[GGA-PBEsol] antipolar Pbca ZrO2 doped with 6.25 cat.% Ge that successively fills adjacent cation planes perpendicular to the b axis of the polar phase, stress-free, Zr30Ge2O64 cell (remark: not checked against measurements): pseudocubic lattice parameter, shortest axis = 5.016 Å, intermediate-length cell edge in the pseudocubic setting = 5.054 Å, longest pseudocubic axis = 5.223 Å
[HSE06] monoclinic ZrO2, space group P21/c, doped with cadmium (3.12% of cation sites) and containing 1.56% compensating oxygen vacancies, stress-free, one quasi-random Zr31CdO63 cell (remark: not checked against measurements): pseudocubic lattice parameter, shortest axis = 5.158 Å, intermediate-length cell edge in the pseudocubic setting = 5.201 Å, longest pseudocubic axis = 5.330 Å